Simulation summary

Task: estimate the HSE06 on r2SCAN geometries result for an O atom (bonded to 3 Ga; 2.88 Å from the defect) at an O vacancy holding two H (charge +2; as one H on metal and a hydroxyl; the missing O was bonded to 3 Ga; nearest metals Ga at 1.8 Å, Ga at 2.1 Å, Ga at 2.1 Å, Ga at 3.1 Å and Ga at 3.6 Å) in amorphous indium-gallium oxide (1:5 In:Ga) (remark: such values missed their lab check; a learned potential made the glass).
Answer: quadrupole coupling C_Q of ¹⁷O 5.57 MHz

Task: estimate the r2SCAN meta-GGA result for an O atom (bonded to 4 Ga; 3.93 Å from the defect) at an O vacancy (charge +2; the missing O was bonded to 3 Ga; nearest metals Ga at 2.1 Å, Ga at 2.1 Å, Ga at 2.2 Å, Ga at 3.1 Å and Ga at 3.1 Å) in amorphous Ga2O3 (remark: such values missed their lab check; a learned potential made the glass).
Answer: quadrupole coupling C_Q of ¹⁷O 2.00 MHz and field-gradient asymmetry η 0.86

Task: estimate the LAK on r2SCAN geometries result for an O atom (bonded to 1 In and 2 Ga; 2.87 Å from the defect) at an O vacancy with one H 3.6 Å away (charge -1; as H on metal; the missing O was bonded to 1 In and 2 Ga; the metals nearest to the vacant site are In at 1.5 Å, Ga at 1.7 Å, In at 2.5 Å, Ga at 3.0 Å and Ga at 3.3 Å) in amorphous indium-gallium oxide (1:2 In:Ga) (remark: such values missed their lab check; a learned potential made the glass; metals trap two of the electrons, and in HSE06 such forms are almost never as stable as charge +1).
Answer: quadrupole coupling C_Q of ¹⁷O 4.84 MHz

Task: estimate the LAK on r2SCAN geometries result for an O atom (bonded to 1 In, 1 Ga and 1 Zn at 1.80 to 2.16 Å) in amorphous In-Ga-Zn-O (In:Ga:Zn = 1:4:1) (defect-free, quenched sample 6) (remark: such values missed their lab check; a learned potential made the glass).
Answer: quadrupole coupling C_Q of ¹⁷O 4.13 MHz

Task: estimate the HSE06 on r2SCAN geometries result for an O atom (bonded to 2 In and 1 Zn; 3.37 Å from the defect) at an O vacancy with one H 3.6 Å away (charge -1; as H on metal; the missing O was bonded to 1 In and 3 Zn; the metals nearest to the vacant site are In at 2.0 Å, Zn at 2.1 Å, In at 2.4 Å, In at 2.6 Å and Zn at 3.1 Å) in amorphous indium-zinc oxide (1:1 In:Zn) (remark: such values missed their lab check; a learned potential made the glass; it may ionize in a larger cell; metals trap two of the electrons, and in HSE06 such forms are almost never as stable as charge +1).
Answer: quadrupole coupling C_Q of ¹⁷O 5.27 MHz

Task: estimate the r2SCAN meta-GGA result for an O atom (bonded to 2 In and 1 Zn; to 3 In and 1 Zn without the defect; 3.12 Å from the defect) at interstitial H (charge +1; as a hydroxyl; nearest metals In at 2.5 Å, In at 2.6 Å, Zn at 2.7 Å, In at 2.8 Å and Zn at 2.9 Å) in amorphous indium-zinc oxide (2:1 In:Zn) (remark: such values missed their lab check; a learned potential made the glass).
Answer: quadrupole coupling C_Q of ¹⁷O 2.72 MHz and field-gradient asymmetry η 0.80

Q: What does r2SCAN with semicore states give for an O atom (bonded to 1 Ga and 3 Zn at 1.90 to 2.23 Å) in amorphous gallium-zinc oxide (1:2 Ga:Zn) (defect-free, quenched sample 6) (remark: such values missed their lab check; a learned potential made the glass)?
A: The quadrupole coupling C_Q of ¹⁷O is -2.33 MHz.

Task: estimate the r2SCAN meta-GGA result for an O atom (bonded to 2 In, 1 Ga and 1 Zn; 2.86 Å from the defect) at an O vacancy holding one H (charge +1; as H on metal; the missing O was bonded to 2 Ga and 1 Zn; nearest metals Ga at 1.7 Å, Zn at 2.1 Å, Ga at 2.8 Å, Zn at 2.9 Å and In at 3.4 Å) in amorphous In-Ga-Zn-O (In:Ga:Zn = 2:1:2) (remark: such values missed their lab check; a learned potential made the glass; includes a lasting rearrangement of the glass).
Answer: quadrupole coupling C_Q of ¹⁷O 2.94 MHz and field-gradient asymmetry η 0.44

Q: What does r2SCAN meta-GGA give for an O atom (bonded to 3 Ga; 3.12 Å from the defect) at an O vacancy (charge +2; the missing O was bonded to 3 Ga; nearest metals Ga at 1.5 Å, Ga at 2.0 Å, Ga at 2.8 Å, Ga at 3.0 Å and Ga at 3.4 Å) in amorphous gallium-zinc oxide (5:1 Ga:Zn) (remark: such values missed their lab check; a learned potential made the glass)?
A: The quadrupole coupling C_Q of ¹⁷O is 5.97 MHz and the field-gradient asymmetry η is 0.34.

Q: What does HSE06 on r2SCAN geometries give for an O atom (bonded to 3 In; to 4 In without the defect; 3.04 Å from the defect) at interstitial H (charge -1; as a hydroxyl; nearest metals In at 2.6 Å, In at 2.7 Å, In at 2.7 Å, In at 2.7 Å and In at 2.9 Å) in In2O3 in the amorphous phase (remark: such values missed their lab check; a learned potential made the glass; it may ionize in a larger cell; metals trap two of the electrons, and in HSE06 such forms are almost never as stable as charge +1)?
A: The quadrupole coupling C_Q of ¹⁷O is 5.21 MHz.

Task: estimate the HSE06 on r2SCAN geometries result for an O atom (bonded to 2 In and 2 Zn; 3.32 Å from the defect) at an O vacancy (charge 0; the missing O was bonded to 2 In and 2 Zn; nearest metals In at 1.6 Å, In at 1.8 Å, Zn at 2.3 Å, Zn at 2.5 Å and Zn at 3.2 Å) in amorphous In-Ga-Zn-O (In:Ga:Zn = 3:1:1) (remark: such values missed their lab check; a learned potential made the glass; includes a lasting rearrangement of the glass).
Answer: quadrupole coupling C_Q of ¹⁷O 2.09 MHz

Task: estimate the r2SCAN with semicore states result for an O atom (bonded to 1 In, 1 Ga and 1 Zn at 1.87 to 2.14 Å) in amorphous In-Ga-Zn-O (In:Ga:Zn = 2:3:1) (defect-free, quenched sample 7) (remark: such values missed their lab check; a learned potential made the glass).
Answer: quadrupole coupling C_Q of ¹⁷O -4.43 MHz

Task: estimate the r2SCAN meta-GGA result for an O atom (bonded to 2 In and 2 Zn; 3.84 Å from the defect) at interstitial H (charge -1; as a hydroxyl; nearest metals Zn at 2.2 Å, Zn at 2.4 Å, Zn at 2.5 Å, Zn at 2.5 Å and Zn at 2.6 Å) in amorphous indium-zinc oxide (1:3 In:Zn) (remark: such values missed their lab check; a learned potential made the glass; it may ionize in a larger cell; metals trap two of the electrons, and in HSE06 such forms are almost never as stable as charge +1).
Answer: quadrupole coupling C_Q of ¹⁷O -1.85 MHz and field-gradient asymmetry η 0.72

Task: estimate the HSE06 on r2SCAN geometries result for an O atom (bonded to 1 In and 2 Ga; 3.38 Å from the defect) at an O vacancy with one H 2.1 Å away (charge -1; as H on metal; the missing O was bonded to 1 Ga and 3 Zn; the metals nearest to the vacant site are Ga at 1.7 Å, Zn at 1.8 Å, Zn at 2.0 Å, Zn at 2.6 Å and Zn at 2.7 Å) in amorphous InGaZnO4 quenched at 270 K/ps (remark: such values missed their lab check; a learned potential made the glass; it may ionize in a larger cell; metals trap two of the electrons, and in HSE06 such forms are almost never as stable as charge +1; includes a lasting rearrangement of the glass).
Answer: quadrupole coupling C_Q of ¹⁷O 5.29 MHz

Q: What does LAK on r2SCAN geometries give for an O atom (bonded to 1 Ga and 4 Zn; 3.01 Å from the defect) at an O vacancy (charge 0; the missing O was bonded to 1 In, 1 Ga and 2 Zn; nearest metals Zn at 1.6 Å, Zn at 1.6 Å, In at 2.0 Å, Ga at 2.3 Å and Zn at 3.3 Å) in amorphous In-Ga-Zn oxide (In:Ga:Zn = 2:1:3) (remark: such values missed their lab check; a learned potential made the glass)?
A: The quadrupole coupling C_Q of ¹⁷O is 1.17 MHz.

Task: estimate the HSE06 on r2SCAN geometries result for an O atom (bonded to 4 In; 2.98 Å from the defect) at an O vacancy (charge 0; the missing O was bonded to 3 In; nearest metals In at 1.8 Å, In at 1.9 Å, In at 2.4 Å, Zn at 3.0 Å and In at 3.8 Å) in amorphous indium-zinc oxide (5:1 In:Zn) (remark: such values missed their lab check; a learned potential made the glass).
Answer: quadrupole coupling C_Q of ¹⁷O 2.54 MHz